Computed values

Q: What does r²SCAN+rVV10 give for a Cl atom (in Cl3Sn; bonded to Sn, and to Al of the surface; one of 3 alike) of reacted SnCl4 (split into Cl3Sn (on Al and O) and Cl (on Al)) on clean (0001)-oriented α-Al2O3 surface (at a coverage of 0.73/nm²) (remark: other products may be lower)?
A: The Cl–Sn bond length is 2.45 Å, the length of the Cl-Al bond to the substrate is 2.37 Å and the vertical distance above the highest heavy atom of the adsorbate-free surface is 2.6 Å.

Q: What does r²SCAN+rVV10 give for a Cl atom (bonded to Sn of the surface) of the adsorbed product of the step MoO2Cl2 → MoO2Cl* + Cl* on bare r-SnO2(110) (rutile phase) (at a coverage of 0.78/nm²) (remark: the product may have lower forms)?
A: The length of the Cl-Sn bond to the substrate is 2.35 Å and the vertical distance above the highest heavy atom of the adsorbate-free surface is 1.0 Å.